At the r²SCAN level, rhombohedral RuNi3La2(01-12) surface (space group R-3m, #166) (outermost layer half a layer of Ni, subsurface La) shows a WF of 2.99 eV.

According to r2SCAN+rVV10, antiperovskite SnBa3O(110) surface (space group Pm-3m, #221) (outermost layer half a layer of Ba, subsurface BaSnO) has a WF of 1.70 eV.

At the r²SCAN level, the (110) surface of Y2MgGe2 (space group P4/mbm) (ending in Y over Ge) shows a WF of 2.72 eV.

According to r²SCAN, tetragonal Ga3Ta(112) surface (space group I4/mmm, #139) (outermost layer Ga3Ta, subsurface Ga3Ta) has a WF of 4.41 eV.

At the r²SCAN level, the (001) surface of Ca4YIn5 (space group P4/mmm) (ending in In over Y) shows a WF of 4.05 eV.

At the r²SCAN level, rhombohedral Ni7Ca3B2(01-12) surface (space group R-3m, #166) (outermost layer half a layer of Ca, subsurface Ni) shows a WF of 3.07 eV.

According to r²SCAN, hexagonal Sn3PdIr2Y3(10-10) surface (space group P-62m, #189) (outermost layer YPdSn, subsurface Sn) has a WF of 3.90 eV.

According to r²SCAN, beta-Mn-type Ag2Pd3S(110) surface (outermost layer S (out of Ag2S), subsurface 2 Pd) has a WF of 5.16 eV.

According to r²SCAN, orthorhombic Zn2Dy(011) surface (space group Imma, #74) (outermost layer DyZn, subsurface Zn) has a WF of 3.39 eV.

At the r²SCAN level, monoclinic Ga2Co2La2C(001) surface (space group C2/m, #12) (outermost layer La, subsurface Ga) shows a WF of 2.62 eV.

According to r²SCAN, half-Heusler titanium cobalt antimonide(111) surface (outermost layer Sb, subsurface Co) has a WF of 4.63 eV.

According to r²SCAN, orthorhombic Rh3NiV2(010) surface (space group Cmmm, #65) (outermost layer NiRh, subsurface VRh) has a WF of 4.55 eV.

According to r²SCAN, hexagonal In3PtPd2Zr3(11-20) surface (space group P-62m, #189) (outermost layer half a layer of In, subsurface Pd2Pt) has a WF of 4.38 eV.

At the r²SCAN level, the (111) surface of ZrFe2Zn20 (space group Fd-3m) (ending in 3 Zn over 3 Zn and 6 Zn) shows a WF of 4.28 eV.

According to r²SCAN, rhombohedral TaHf3C4(0001) surface (space group R-3m, #166) (outermost layer half a layer of Ta, subsurface C) has a WF of 3.58 eV.

According to r²SCAN, the (10-11) surface of Ba5Al5Sn (space group P-6m2) (ending in Ba (out of BaAl) over half a plane of Ba and Al3Sn) has a WF of 2.01 eV.